- Be₃ScO₃F₃ in R3, no. 146: r²SCAN calculated energy gap 5.53 eV
- Cs₂LiBiO₃ in Pnma, no. 62: HSE06 mean atomic volume 25.1 Å^3/atom
- Cu₂₁OTe₁₆ in Pm, no. 6: r²SCAN modulus of elasticity in shear 19 GPa, modulus of elasticity in tension 51 GPa
- LiSr4CeCd4P7 in R3m, temperature: 300: HSE06 phonon thermal conductivity along c at 300 K from Boltzmann transport calculations with the HSE06 hybrid functional 1.90 W/m-K
- Mg₄NiO₅ in I4/mmm, no. 139, temperature: 300: Boltzmann equation in r2SCAN+U (remark: without scattering by spins) average κ_lat (r2SCAN+U, 300 K) 31.0 W/m-K, smallest principal value of the lattice thermal conductivity tensor at 300 K from the Boltzmann transport equation with r²SCAN+U 23.79 W/m-K, r2SCAN+U Boltzmann-transport phonon thermal conductivity anisotropy factor (highest/lowest direction) at T = 300 K 1.45
- Y₄ZrN₅ in I4/m, no. 87: r2SCAN+rVV10 net spin moment 0.00 Bohr magnetons per atom
- BaCu₂O₂ in I4₁/amd, no. 141, temperature: 300, bands: hse06, carriers: holes, doping: 19: strained cells' stresses (r2SCAN+U) P-wave modulus M as provided to AMSET 107 GPa
- TiVO₃ in Pna2₁, no. 33: r2SCAN+U calculated Kane energy E_P of the lowest direct interband transition 0.00 eV, calculated absorption onset relative to the band gap 0.12 eV, optical birefringence at 589 nm 0.251, RI at 589 nm 2.32
- Rb₂Si₄O₉ in P-1, no. 2: r²SCAN decomposition energy (negative if stable) 23 meV/atom
- Tm₃Mg₁₁ (141) in Immm, no. 71: r²SCAN WF 3.68 eV
- Na₂TiCl₆ in P-3m1, no. 164: r2SCAN+rVV10 mean atomic volume 23.7 Å^3/atom
- Sc₂Hf₅N₈ in Immm, no. 71: r²SCAN mean atomic volume 12.0 Å^3/atom